Calculated properties

fluorite-type PtSn2, Pd(Sn), 1 out of 16 by r2SCAN meta-GGA (remark: doubtful) => substitution energy -0.03 eV
Mn4AlGe in Pmc2_1, neutral Mn(Al), 24-site supercell by r2SCAN meta-GGA => density of states within about 0.4 eV of the Fermi level 0.655 states/eV per atom, spin polarisation near the Fermi level -39.27 %, net spin moment of the cell 55.74 μB, largest spin moment on one atom 3.635 μB